DFT results

When Cs3Ir4P4 (I4/mmm) is calculated with r2SCAN+rVV10, the density is 7.19 g cm⁻³, the energy above the lowest-energy combination of other phases is 1 meV per atom, the E_coh is 4.95 eV/atom and the density of states at the Fermi level is 0.34 per eV per atom.